DFT results

Task: estimate the PBEsol result for P at the Σ13 (510)[001] symmetric tilt grain boundary in fcc Cu (1.02 solute atoms per nm²) (remark: the same calculation in r2SCAN missed its lab check).
Answer: segregation energy at the most stable site, relative to the most stable site in bulk Cu (negative = bound) -0.74 eV